cubic VN(100) on a cubic Cs2PtCl6(100) substrate was studied in r2SCAN+rVV10, where its shortest distance across the interface equals 3.01 Å and its potential step due to the interface dipole equals 0.0912 eV.
orthorhombic Cu3Al(100) on a cubic CdTe(110) substrate was studied in r2SCAN+rVV10, where its shortest distance across the interface equals 2.56 Å and its potential step due to the interface dipole equals 0.610 eV.
Within r2SCAN+rVV10, Fm-3m MgSe(100) on Fd-3m Si(100) is found to have a shortest distance across the interface of 2.72 Å and a potential step due to the interface dipole of -1.21 eV.
Within r2SCAN+rVV10, cubic Na2Te(111) on a cubic Si(111) substrate is found to have a shortest distance across the interface of 2.68 Å.
Within r2SCAN+rVV10, hexagonal Ti(0001) on a tetragonal HfO2(001) substrate is found to have a shortest distance across the interface of 2.00 Å and a potential step due to the interface dipole of 0.795 eV.
P63/mmc TiSe(10-10) on P63/mmc InSe(0001) was studied in r2SCAN+rVV10, where its shortest distance across the interface equals 3.38 Å and its potential step due to the interface dipole equals -0.215 eV.
cubic Cu(111) on an orthorhombic Al4CO4(110) substrate was studied in r2SCAN+rVV10, where its shortest distance across the interface equals 1.92 Å and its potential step due to the interface dipole equals -0.0106 eV.
Within r2SCAN+rVV10, cubic Cu(111) on an orthorhombic Ca2GeO4(100) substrate is found to have a shortest distance across the interface of 2.28 Å and a potential step due to the interface dipole of 2.73 eV.
Within r2SCAN+rVV10, Fm-3m Cu(111) on I-42d AgAlS2(101) is found to have a shortest distance across the interface of 2.29 Å and a potential step due to the interface dipole of 0.150 eV.
monoclinic MoO2(10-1) on an orthorhombic AlGaN2(100) [wurtzite (11-20)] substrate was studied in r2SCAN+rVV10, where its shortest distance across the interface equals 1.76 Å and its potential step due to the interface dipole equals 1.62 eV.
Within r2SCAN+rVV10, cubic Cu(110) on a cubic La2Hf2O7(110) substrate is found to have a shortest distance across the interface of 1.91 Å and a potential step due to the interface dipole of 1.59 eV.
cubic Ag(110) on a monoclinic Cu2GeSe3(010) substrate was studied in r2SCAN+rVV10, where its shortest distance across the interface equals 2.59 Å and its potential step due to the interface dipole equals -0.676 eV.
Within r2SCAN+rVV10, orthorhombic Ru2Si(001) on an orthorhombic CaNb2O4(010) substrate is found to have a shortest distance across the interface of 2.97 Å and a potential step due to the interface dipole of 2.49 eV.
Within r2SCAN+rVV10, orthorhombic CrB4(001) on a tetragonal AgAlTe2(101) substrate is found to have a shortest distance across the interface of 2.24 Å and a potential step due to the interface dipole of 0.228 eV.
Within r2SCAN+rVV10, tetragonal FePt(101) on a tetragonal FeF2(101) substrate is found to have a shortest distance across the interface of 2.12 Å and a potential step due to the interface dipole of 0.433 eV.
Within r2SCAN+rVV10, hexagonal LaCu2(10-11) on a tetragonal BaTiO3(110) substrate is found to have a shortest distance across the interface of 2.37 Å and a potential step due to the interface dipole of -0.865 eV.